DFT results

Formula	Symmetry	Case	Theory	Result
SnTaNbO6 (tin tantalum niobium oxide)	Cm, no. 8	ε_biax = +0.5% in the (001) plane	DFT (LDA)	theoretical minimum direct energy gap 2.651 eV
Sc4In3N7 (scandium indium nitride)	R3m, no. 160	ε_[0001] = -4.5%, uniaxial	DFT-HSE06	theoretical minimum direct energy gap 2.664 eV
Li2BaP2 (lithium barium phosphide)	I4/mmm, no. 139	-	DFT-r2SCAN	theoretical minimum direct energy gap 0.621 eV
Ta2S5 (tantalum sulfide)	C2/c, no. 15	-	PBE0-1/3	theoretical minimum direct energy gap 2.114 eV
BaSrTe2 (barium strontium telluride)	P4/mmm, no. 123	-	DFT-HSE06	theoretical minimum direct energy gap 2.404 eV
ScAsSSe3	P1	-	r2SCAN0	theoretical minimum direct energy gap 2.412 eV
Al3GaO4 (aluminum gallium oxide)	P1, no. 1	ε_[001] = -1.2%, uniaxial	DFT-r2SCAN	theoretical minimum direct energy gap 3.097 eV
Sc2O2Se	P-3m1	-3% uniaxial strain along [0001]	LC-ωPBE	theoretical minimum direct energy gap 7.772 eV; strain energy E_s 8.854 meV/atom; σ_uniaxial (tensile > 0) -6.516 GPa